Compound & Symmetry & System & experimental value & Functional & Remark & Result \\
\hline
(010) BiSbYb surface & Amm2, orthorhombic & d_slab = 9.1 Å & - & PBE & - & surface energy 0.68 J/m² \\
CuY & Pm-3m, cubic & - & - & r2SCAN & - & density of states within about 0.4 eV of the Fermi level 0.622 states/eV per atom \\
MoN & P63/mmc & neutral Mo vacancy (site 2 of 2), 32-atom cell & - & r2SCAN & - & density of states within about 0.4 eV of the Fermi level 0.381 states/eV per atom \\
(110) Cs2H6Pt surface & Fm-3m, cubic & d_slab = 9.4 Å & - & PBEsol & - & calculated band gap 3.68 eV \\
ordered Mg0.5Zn0.5O & P3m1, trigonal & - & Mg0.5Zn0.5O (alloy): band gap = 4.5 eV (film) & HSE06 & - & calculated band gap 3.40 eV \\
(010) C3Ta2V surface & Immm, orthorhombic & d_slab = 8.7 Å & - & PBEsol & - & mean distance to the nearest neighbour 2.078 Å; distance between the film's outermost nuclei 6.667 Å; shortest distance between two atoms 1.964 Å \\
(010) AlAsNi2 surface & Pmc2_1, orthorhombic & d_slab = 11.1 Å & - & PBEsol & - & mean distance to the nearest neighbour 2.320 Å; distance between the film's outermost nuclei 10.39 Å; shortest distance between two atoms 2.225 Å \\
Ge2SSe & - & sheet & - & LDA & - & ionization potential 4.60 eV \\
Ga6S3SeTe2 & - & two-dimensional crystal & - & PBE & doubtful: the cell and its end members may not have kept one structure & energy of mixing from Ga2SeS and Ga2TeS as such sheets -2.745 meV/atom \\
(100) KLiS2Zn surface & I-4m2, tetragonal & d_slab = 5.9 Å & - & PBEsol & - & surface energy 0.70 J/m² \\
antimony arsenide & R3m, rhombohedral & neutral vacancy on the arsenic sublattice (V_{As}), calculated in a cell of 32 atoms & - & LDA & - & density of states within about 0.4 eV of the Fermi level 0.296 states/eV per atom \\
GaPt6Sn & P4/mmm, tetragonal & neutral vacancy on the tin sublattice (V_{Sn}), 32 atoms per supercell, pure elements as reference & - & PET-MAD-S 1.6 (machine-learned potential) & - & formation energy 2.41 eV \\
(0001) ruthenium metal surface & - & d_slab = 10.7 Å & work function = 5.52 eV (single crystal, (0001) face, photoemission) & PBEsol & - & work function 5.26 eV \\
(010) AlGaIn3P5 surface & Imm2, orthorhombic & d_slab = 8.1 Å & - & rev-vdW-DF2 & - & ionization potential 5.47 eV \\
ordered Sc0.8Al0.2N & C2/m, monoclinic & - & - & PBE & - & volume 11.0 Å³ per atom \\
ThSe3 & P21/m & - & - & LDA & doubtful & hole mass (harmonic mean over directions) 1.298 m_e \\
ordered Si1.5Ge0.5C & Pmm2, orthorhombic & gallium atom occupying a silicon lattice site (Ga_{Si}) (site 2 of 4), 1/12 substitution & - & PET-OMAD-S (machine-learned potential) & - & substitution energy -0.26 eV \\
(110) chalcopyrite silver indium diselenide surface & I-42d, tetragonal & d_slab = 10.9 Å & - & r2SCAN & - & mean distance to the nearest neighbour 2.576 Å; distance between the film's outermost nuclei 9.742 Å; shortest distance between two atoms 2.494 Å \\
TiNb2Al9 & C2/m & neutral Al vacancy (site 2 of 5), 36-atom cell, from the pure elements & - & AM05 & doubtful: it includes the strain energy of another functional's geometry & formation energy 3.01 eV \\
zinc diiodide & P4_2/nmc, tetragonal & two-dimensional crystal, number of layers: 2 & - & SevenNet-0+D3(BJ) (machine-learned potential) & - & cleavage energy 0.22 J/m² \\
stannite CZGS & - & neutral vacancy on the sulfur sublattice (V_{S}), 32 atoms per supercell, pure elements as reference & - & PW91 & doubtful: it includes the strain energy of another functional's geometry & formation energy 1.87 eV \\
MgCdSn2O6 & R3 & N substituting for O (4-fold site), 16.7% N & - & LDA & - & net spin moment of the cell 1 μB; largest spin moment on one atom 0.650 μB \\
Zn4SSeTe2 & Cm & (010) surface, 8.3 Å film & - & PBE & - & surface energy 0.24 J/m² \\
ordered In0.5Al0.5P & P3m1, trigonal & - & In0.5Al0.5P (alloy, F-43m): smallest direct gap = 2.61 eV (film, 6e+17 carriers per cm³, p-type cladding layer in laser structure, photoreflectance) & HSE06+D3(BJ)-ATM & - & calculated widest gap near the Fermi level 2.090 eV; calculated gap between filled and empty levels 2.090 eV \\
(0001) A-lanthana surface & - & d_slab = 12.1 Å & - & PBEsol & - & ionization potential 5.55 eV \\
rock-salt ScN & Fm-3m & (001) surface, 20.1 Å film & - & PBE & - & density of states within about 0.2 eV of the Fermi level 0.019 states/eV per atom \\
Ga3P2As & Cmc21 & (110) surface, 11.4 Å film & - & PBEsol & - & mean distance to the nearest neighbour 2.344 Å; distance between the film's outermost nuclei 10.89 Å; shortest distance between two atoms 2.285 Å \\
CsF6InRbSc & F-43m, cubic & - & - & r2SCAN & - & calculated band gap 4.36 eV \\
Ba3ZrSn2O9 & P4/mmm & Sr substituting for Ba (site 1 of 2), 1 in 6 & - & PBEsol & - & lattice constant a 4.152 Å; lattice constant c 12.38 Å; mean distance from the doped site to its 12 nearest neighbours 2.906 Å; change in volume per atom -0.753 % \\
AlGa2N3 & Cmc2_1, orthorhombic & - & - & LDA & doubtful: it includes the strain energy of another functional's geometry & formation energy -1.29 eV per atom \\
matlockite-type BaClF & - & sulfur atom occupying a chlorine lattice site (S_{Cl}), 1/8 substitution & - & PBEsol & - & calculated widest gap near the Fermi level 3.851 eV; calculated gap between filled and empty levels 0.351 eV \\
Si3Ge2Sn & P3m1 & (11-20) surface, 8.1 Å film, hydrogen-capped & - & LDA & doubtful: it includes the strain energy of another functional's geometry & surface energy relative to the bulk and H2 molecules 0.053 J/m² \\